Computed values

Within r2SCAN meta-GGA, orthorhombic Hf4Fe3Pt (Pmmm) (non-spin-polarized) is found to have a volume of 15.9 Å³/atom. Within HSE06 hybrid DFT, hexagonal Pd2BiTe (P-6m2) (uniaxial strain ε = -2.4% along [1-100]) is found to have a volume of 21.8 Å³/atom. trigonal W2Pb2S5Se3 (P3m1) was studied in rev-vdW-DF2, where its density of states within about 0.4 eV of the Fermi level equals 0.523 states/eV per atom. Within PET-OMAD-S (machine-learned potential), orthorhombic In4GaScP6 (Pmm2) (remark: without LO-TO splitting) is found to have a highest zone-center phonon of 361 cm-1. Within AM05, hexagonal Co7AuIn4 (P-6m2) is found to have a magnetic moment of 0.84 μB/atom. monoclinic Si2C3 (C2/m) (uniaxial strain ε = +2% along [100]) was studied in PBEsol+D3(BJ), where its calculated band gap equals 0.71 eV. Within MVS, HfVSn2S8 (P3m1) (+1% biaxial strain in the (0001) plane) is found to have a density of states within about 0.4 eV of the Fermi level of 0.251 states/eV per atom, a spin polarisation near the Fermi level of 86.45 % and a largest spin moment on one atom of 1.321 μB. tetragonal HfRuRhIn (P4/nmm) was studied in r2SCAN-L (remark: doubtful), where its density of states within about 0.4 eV of the Fermi level equals 0.234 states/eV per atom. trigonal Ag2InGaO4 (P-3m1) was studied in HSE06 hybrid DFT, where its onset of strong absorption (10 per μm) equals 4.278 eV, its reflectance at 589 nm equals 14.66 %, its refractive index at 589 nm equals 2.241, its extinction coefficient at 589 nm equals 0.000, its refractive index at 193 nm equals 1.624 and its extinction coefficient at 193 nm equals 1.371. Within DFT (PBEsol), hexagonal BaHgPb (P63/mmc) is found to have a density of states within about 0.2 eV of the Fermi level of 0.235 states/eV per atom. Within BLYP, tetragonal TaMnIr2 (P4/mmm) (spin-parallel state) (remark: doubtful) is found to have a volume of 15.3 Å³/atom. La2Y2Ge2O (I4/mmm) was studied in HSE06 hybrid DFT, where its calculated band gap equals 0.00 eV. Within r2SCAN meta-GGA, rhombohedral ZnGeO3 (R32) is found to have a shear modulus (Hill average) of 79.07 GPa, a Young's modulus (Hill average) of 210.9 GPa, an elastic constant C11 of 340.0 GPa, an elastic constant C12 of 192.1 GPa and an elastic constant C13 of 119.1 GPa. rhombohedral Rb2KAg3Sb2 (R-3m) was studied in r2SCAN meta-GGA, where its formation energy equals -0.41 eV/atom. hexagonal HfSSe (P63mc) was studied in HSE06 hybrid DFT (remark: doubtful: it includes the strain energy of another functional's geometry), where its formation energy equals -1.64 eV/atom. Within SevenNet-l3i5+D3(BJ) (machine-learned potential), tetragonal LaBaO2Br (I4mm) is found to have a volume of 24.2 Å³/atom.